DFT results

compound  space group  system  functional  remark  result
α-Al2O3  R-3c  Mg on Al's site, charge +1, spin 1, about C1 symmetry, nucleus: Al with 6 O at 1.83 to 1.99 Å, 6.6 Å from the atom with the most spin  PBEsol on HSE06 geometries  -  quadrupole coupling eQVzz/h of ²⁷Al -2.93 MHz; net spin on the atom (in its Voronoi cell) -0.004 electrons
amorphous Ga2O3 (a-Ga2O3)  -  O atom (bonded to 3 Ga; 3.64 Å from the defect) at an O vacancy holding one H (charge -1; as H on metal; the missing O was bonded to 3 Ga; nearest metals Ga at 1.9 Å, Ga at 2.0 Å, Ga at 2.2 Å, Ga at 3.0 Å and Ga at 3.2 Å)  HSE06 on r2SCAN geometries  such values missed their lab check; a learned potential made the glass; metals trap two of the electrons  quadrupole coupling C_Q of ¹⁷O 5.54 MHz
Si(100)-(2×1), with one H on each dimer atom  -  band of the symmetric C-H stretch of CH3 bonded to Si (3 modes per cell) at the reacting site after the step Si-H* + SiMe3(NMe2) → Si-SiMe3* + HNMe2, 1.2 nm² cell  r2SCAN+rVV10  not checked against measurements; the product may have lower forms  infrared intensity (per cell, field normal to the surface) 5.8 km/mol
monoclinic ZrO2  P21/c, no. 14  La substitutional on Zr next to a N substitutional on O, charge 0, at a 4-fold site of O, C1 symmetry, atom: the defect's N, with 1 O, 3 Zr and 1 La as neighbours  r²SCAN  -  on-site force constant (stiffest axis, with all other atoms held) 23.4 eV/Å²; on-site force constant (middle axis, with all other atoms held) 21.5 eV/Å²; on-site force constant (softest axis, with all other atoms held) 9.86 eV/Å²
amorphous ternary oxide containing indium and gallium in a mole ratio of 2 to 1  -  Ga atom (bonded to 5 O; 2.45 Å from the defect) at interstitial H (charge +1; as a hydroxyl; nearest metals In at 2.3 Å, Ga at 2.4 Å, Ga at 2.7 Å, In at 3.0 Å and In at 3.2 Å)  r²SCAN  such values missed their lab check; a learned potential made the glass  quadrupole coupling C_Q of ⁷¹Ga -17.4 MHz; field-gradient asymmetry η 0.85
bare Ru(0001)  -  band of the symmetric Ru-N stretch of N bonded to two C and two Ru (mixed with the motion of the slab's own bonds; one mode per cell) at the reacting site before the step NMe2* → MeN=CH2* + H* (earlier: NMe2 is adsorbed alone), 1.0 nm² cell  rev-vdW-DF2  such values missed their lab check in r2SCAN+rVV10  harmonic wavenumber 308 cm-1
CHCCHCCO* on Rh(100)  -  -  detailed balance with unit sticking on optB88-vdW//rev-vdW-DF2  the same calculation in rev-vdW-DF2 missed its lab check on binding energies  log10 of the desorption rate constant in s⁻¹ (200 °C) -39.3; log10 of the desorption rate constant in s⁻¹ (300 °C) -28.9; log10 of the desorption rate constant in s⁻¹ (400 °C) -21.7
an N dangling bond (backed by three Ga) with added F near the interface of Al2SiO5 on GaN(0001)  -  1.2 Å into the GaN from interface 2, the N face, (000-1), of GaN against Al2SiO5  HSE06  one site in one model  net spin moment (charge state 0) 0.00 μB; length of the F atom's shortest bond, to N (charge state 0) 1.445 Å; intrinsic atomic orbital (IAO) charge of the F atom (charge state 0) -0.20 e
Ga on Ta's site in amorphous TaB2  -  mean over sites  PBEsol on r2SCAN geometries  not checked against measurements; a learned potential made the glass  substitution energy (against bulk Ga and bulk Ta) 2.81 eV
(-111)-oriented β-ZrF4 surface  -  ligand transfer F* + SiCl3(CH3) → Cl* + SiFCl2(CH3), which hands Cl to a top Zr atom (originally bonded to 6 F), 1.80 nm² cell  HSE06-D3(BJ)//r2SCAN+rVV10  not checked against measurements  adsorption energy before reaction (negative if bound) -0.64 eV; reaction energy (from the separated reactants to the separated products) -0.22 eV; reaction energy (from the separated reactants to the adsorbed products, before desorption) -0.89 eV; desorption energy of the gaseous product 0.67 eV
adsorbate-free Co (0001) facet  -  surface Co atom (bonded to 9 Co, and to C of the adsorbate; 0.2 Å above the adsorbate-free surface's top heavy atom; one of 3 alike) beside intact adsorbed tricarbonyl(1,3-cyclohexadiene)ruthenium, coverage 1.19 per nm²  PBEsol ΔSCF on r2SCAN+rVV10 geometries  its lab check passed, but had no case like this; its calibration, in a metal, may not carry over; about the mean of a spin-split line  core-level Co 2p3/2 binding energy (from the Fermi level, calibrated to one measured line) 778.26 eV
hydroxylated hexagonal La2O3(0001) surface with 10.0 OH/nm²  -  band of the O-H stretch of weakly hydrogen-bonded OH bonded to three La (the higher in wavenumber of 2 such; 2 modes per cell) at the reacting site before the step O-H* + MoO2Cl2 → O-MoO2Cl* + HCl, 1.2 nm² cell  r2SCAN+rVV10  not checked against measurements; one of several forms of this termination  infrared intensity (per cell, field normal to the surface) 11 km/mol
Ru2Al3  I4/mmm  Co on Al's site, the lowest of the inequivalent sites  r²SCAN  not checked against measurements  solution energy (against bulk Co and bulk Al) 1.76 eV
TaB2  P6/mmm, no. 191  Ge substitutional on B  r²SCAN  not checked against measurements; the ideal crystal is unstable in this method  solution energy (against bulk Ge and bulk B) 5.30 eV
an SnS-type monolayer of SnSiSSe (Si and S above, Sn and Se below)  -  in a form that is relaxed from a start with the two planes slid opposite ways, and the metals close together between the chalcogens, on the polar form's lattice  LDA  not checked against measurements; the gap closes away from the polar form, so it's sensitive to the k-mesh  energy relative to the polar form -377.36 meV per 4-atom cell
Rh(111)/double-layer graphene coincidence interface containing P  -  one solute atom per 0.81 nm², matched at 13:16 surface cells, rotated by 13.9°, graphene strained by -1.6% and -1.6%  r2SCAN+rVV10  not checked against measurements; an idealized interface, with no sites tried inside the graphene; the host has moments that may be an artifact  free-surface segregation energy from a substitutional site in bulk Rh (negative if bound) (solute on the Rh fracture surface) -1.87 eV